GaAl2N3 (P-3m1) (at 2 GPa) was studied in DFT (r2SCAN), where its length of lattice vector a equals 2.891 Å, its unit-cell parameter c equals 7.089 Å, its D_calc equals 5.361 g/cm^3, its mean NN distance equals 2.034 Å, its min. N–1NN distance equals 2.022 Å and its distance from N to its farthest first-shell neighbor equals 2.083 Å.